First-principles data

At the rev-vdW-DF2 level, SiHCl₂ adsorbed on silicon-terminated TaSi₂(101̄2) after deposition of 11.8 at./nm² of silicon (1.53 nm² of surface per periodic cell) shows a net atoms-in-molecules (AIM) charge of the adsorbate of -0.13 e, a ΔΦ (after minus before adsorption) of -0.02 eV and a largest harmonic frequency of the adsorbed species of 2165 cm⁻¹.
At the rev-vdW-DF2 level, atomic I adsorbed on Si-terminated CoSi2(111) precovered with 0.7 iPr-dad per nm² (1.49 nm² cell, iPr-dad: 1,4-diisopropyl-1,4-diazabutadiene) shows a net atoms-in-molecules (AIM) charge of the adsorbate of -0.30 e, a ΔΦ (after minus before adsorption) of 0.02 eV and a largest harmonic frequency of the adsorbed species of 106 cm⁻¹.